First-principles data

When an O atom (bonded to 1 In and 2 Zn; 3.95 Å from the defect) at an O vacancy (charge 0; the missing O was bonded to 2 In, 1 Ga and 1 Zn; nearest metals In at 1.8 Å, Zn at 1.9 Å, In at 2.3 Å, Zn at 3.2 Å and Ga at 3.2 Å) in amorphous In-Ga-Zn oxide (In:Ga:Zn = 1:3:2) is calculated with LAK on r2SCAN geometries (remark: such values missed their lab check; a learned potential made the glass; includes a lasting rearrangement of the glass), the ¹⁷O C_Q is 5.40 MHz.
When N on O's site next to a vacancy of Al in theta-Al2O3 [C2/m] (charge +1, spin 1/2, on the Al site with 4 O at a mean 1.77 Å and the O site with 3 Al at a mean 1.83 Å, about C1 symmetry, nucleus: O with 4 Al at 1.87 to 2.00 Å, 2.34 Å from the atom with the most spin) is calculated with r2SCAN on HSE06 geometries, the ¹⁷O quadrupolar coupling constant C_Q is 2.35 MHz and the spin density integrated over the atom's Voronoi cell is 0.026 electrons.
We ran PBEsol ΔSCF on r2SCAN+rVV10 geometries on a Cl atom (in Cl4Si2; bonded to Si; one of 2 alike) of reacted Si2Cl6 (split into Cl4Si2 (on La and O) and 2 × Cl (on La)) on pristine hexagonal La2O3(0001) (at a coverage of 0.83/nm²) (remark: its lab check passed, but had no case like this; other products may be lower; a little less sure, as it converged slowly) and found that its binding energy E_b of the chlorine 2p3/2 level with respect to the vacuum level of the surface without adsorbates (calibrated to one measured line) is 204.16 eV.
When a shorted capacitor of polar (Pca21) Hf0.5Zr0.5O2 (001) on Ti-ended TiN(111) and under Al(111) (8 cation planes thick, ordered alloy, rock-salt TiN and fcc Al strained to fit the film, abrupt single-domain model, polarization counted from cubic fluorite, polarized away from the top interface) is calculated with LDA on r2SCAN+rVV10 geometries (remark: not checked against measurements; the top electrode is strained by up to 6.9%; an electrode reconstructed; the film became distorted at an interface), the normal component of the electric field within the film (negative if directed against the polarisation) is -4.2 MV/cm.
When the α-PbO2 form of TiO2 co-doped on the Ti sublattice with 2 In and 1 Mo per 16 formula units (most stable configuration found, fully relaxed cell, P1 symmetry) is calculated with r2SCAN+rVV10 (remark: not checked against measurements; the α-PbO2-type cell's phonons weren't tested), the average Ti–ligand bond length is 1.937 angstrom, the CN_eff(Ti) is 5.4, the average Mo–ligand bond length is 1.878 angstrom, the CN_eff(Mo) is 5.3, the average In–ligand bond length is 2.130 angstrom and the CN_eff(In) is 5.9.
When Cp adsorbed on Si-terminated Mo5Si3(110) is calculated with r2SCAN+rVV10//rev-vdW-DF2 (remark: the same calculation in rev-vdW-DF2 missed its lab check), the ΔE_f [CH4(g)/H2(g) reference] is 5.90 eV.
When the second transition state in the aqueous cleavage of the Al-O bond of [Al(OH)3-OSi(OH)3]⁻ (a cluster model of a silicate of Al) by HF2⁻ (3 further explicit waters, etchant at 1 mol/L, a path on which the metal first binds the new group; at this point: Al-F forms) is calculated with ωB97M-V/SMD//B3LYP-D4 (remark: continuum solvation is poor at so high a charge), the forming-bond Al–F Wiberg index is 0.17.
We ran r2SCAN ΔSCF on a tin–magnesium defect pair (Sn_In–Mg_In) in indium(III) phosphide (InP) (charge 0, atom: Sn with 4 P at 2.50 to 2.53 Å, part of the defect) (remark: such values missed their lab check, which had only other elements; one k-point can split like atoms by about 0.3 eV) and found that its ΔE_B(Sn 3d) relative to Sn_In (q = +1) is -0.27 eV, its initial-state component of the Sn 3d XPS chemical shift, referenced to tin substituting for indium in the +1 charge state is -0.28 eV and its Sn 3d XPS shift due to final-state effects (referenced to tin substituting for indium in the +1 charge state) is 0.01 eV.
We ran optB88-vdW//rev-vdW-DF2 on the reaction RhCl(CO)2* → Rh(CO)2* + Cl* on Rh(211) precovered with 5.6 Cl per nm² (1.07 nm² cell) (remark: the same calculation in rev-vdW-DF2 missed its lab check on clean surfaces' barriers; the layer rearranges into a higher form than its reference, and a lower one may exist; no saddle, and the path may rise further) and found that its ΔE_max of the proposed path vs. adsorbed reactant is 0.28 eV.
When wurtzite AlN with Si on 6.25% of the cation sites and compensating vacancies on 2.08% of the cation sites ((0001) film at -3% biaxial strain, one quasi-random Al44Si3N48 cell, lowest unconstrained path found for polarization reversal in 48 formula units) is calculated with r2SCAN+rVV10, the volume per cation site at the transition state is 20.09 Å3, the c/a ratio at the transition state is 1.715 and the calculated E_g (at the transition state) is 3.51 eV.
We ran r2SCAN+rVV10 on the band of the antisymmetric N-H stretch of hydrogen-bonded NH2 bonded to Hf and Si (one mode per cell) at the reacting site after the step N-H* + HfCl4 → N-HfCl3* + HCl on β-Si3N4(0001) covered with NH2 (6.0 nm⁻²) and NH (6.0 nm⁻²) (cell area 1.5 nm²) (remark: such values missed their lab check in r2SCAN+rVV10; the product may have lower forms) and found that its vibrational frequency in the harmonic approximation is 3467 cm^-1 and its harmonic frequency of the deuterated isotopologue (D replacing H) is 2549 cm^-1.
We ran r²SCAN on a Ti atom (bonded to 2 O at 1.97 to 2.16 Å, 2 N at 1.99 to 2.05 Å and 1 F at 2.22 Å; bonded to the added F; in the electrode's outer plane that the polarization points towards) at F on O's site (1.1 Å outside the electrode's outer plane that the polarization points towards) in a stack of TiN(111)/o-Hf0.5Zr0.5O2/TiN(111) capacitor (remark: one small model of the interface; includes a wider rearrangement of the stack; atoms move off their sites; the stack's own moments are left out) and found that its ground-state Bader charge of Ti is 1.48 e.